{"compound": "D019 TiAl₃", "method": "vdW-DF", "remark": "doubtful: it includes the strain energy of another functional's geometry", "E − E(I4/mmm) [meV per atom]": 77.20}
{"compound": "VTeCl", "space_group": "C2/m, No. 12", "method": "HSE06+D3(BJ)", "V/N [Å³/atom]": 20.2}
{"compound": "Ga₃AlP₃Sb", "space_group": "R3m, No. 160", "method": "r2SCAN+D3(BJ)", "remark": "doubtful: the gap is so narrow that the bands may be inverted", "reciprocal of the direction-averaged inverse hole effective mass [m0]": 0.196}
{"compound": "SnZrI6", "space_group": "R-3", "method": "hybrid DFT (HSE06)", "theoretical energy band gap [eV]": 1.73}
{"compound": "Mg₂Pb₂SnS₅", "space_group": "R3m, No. 160", "method": "PET-OMat-S+D3(BJ) (machine-learned potential)", "heat of formation [eV atom⁻¹]": -0.96}
{"compound": "In3BN2SbP", "space_group": "Cm", "method": "optB88-vdW", "remark": "doubtful: it includes the strain energy of another functional's geometry", "heat of formation [eV atom⁻¹]": 0.10}
{"compound": "TaNbV₃", "space_group": "Cm, No. 8", "system": "pressure: 6 GPa", "method": "hybrid DFT (HSE06)", "density of states N(E) averaged over approximately EF ± 0.2 eV [states/eV per atom]": 0.910}
{"compound": "La₂AsTe", "space_group": "P4/mmm, No. 123", "method": "r2SCAN+D3(BJ)", "V/N [Å³/atom]": 31.5}
{"compound": "ScAgSe2", "space_group": "P-421m", "method": "r2SCAN+D3(BJ)-ATM", "CBM effective mass [m0]": 1.12}
{"compound": "Zr₂S₄Br₃Cl", "space_group": "P1, No. 1", "method": "DFT (LDA)", "theoretical energy band gap [eV]": 1.22}
{"compound": "PtRh", "space_group": "Pmmn, No. 59", "method": "DFT (PBEsol)", "B0 [GPa]": 293}
{"compound": "MgSc₂InN", "space_group": "P4/mmm, No. 123", "method": "hybrid DFT (HSE06)", "remark": "without LO-TO splitting", "highest optical phonon frequency at Γ [cm-1]": 480}
{"compound": "Cd₂HgZnSe₃S", "space_group": "Pmm2, No. 25", "system": "under biaxial strain of -1.2% in the (001) plane", "method": "hybrid DFT (HSE06)", "remark": "without LO-TO splitting", "highest optical phonon frequency at Γ [cm-1]": 267}
{"compound": "Ti₂In₂N", "space_group": "R3̄m, No. 166", "method": "DFT (r2SCAN)", "V/N [Å³/atom]": 16.4}
{"compound": "BaZrAs₂O₈", "space_group": "C2/m, No. 12", "method": "DFT (r2SCAN)", "theoretical Eg^dir [eV]": 4.405}
{"compound": "Zr₂ZnGa₃", "space_group": "R3̄m, No. 166", "method": "DFT (PBEsol)", "min. optical phonon freq. at Γ (imag. as negative) [cm-1]": 83.72, "phonon contribution to the basal-plane electrical resistivity at 300 K [μΩ-cm]": 30.95, "phonon-limited electrical resistivity ρc at 300 K [μΩ-cm]": 35.22, "λep": 0.166, "conduction-electron mean free path at 300 K [nm]": 7.408}